First-principles data

formula, system, functional, remark, Gibbs free energy barrier at 25 °C (largest rise from the reactants or any preceding minimum) [kJ mol⁻¹], log10 of the Eyring rate constant per bond (s⁻¹) at 25 °C and 1 M etchant
the aqueous cleavage of the Si-O bond of Si(OSiH3)2(CH3)-OSiH3 (a cluster model of a low-k organosilicate) by water (helped by H2PO4⁻), "3 further explicit waters, etchant at 1 mol/L, associative path", PBE0-D3(BJ)/SMD//B3LYP-D4, this method missed its lab check, 84.5, -2.0